Computed values

tetragonal Sr3ZrTi2O9 (P4/mmm) by PBE => electron effective mass 0.66 m_e
orthorhombic TiTaGe2 (Pmm2) by PBEsol => volume per atom 16.1 Å3/atom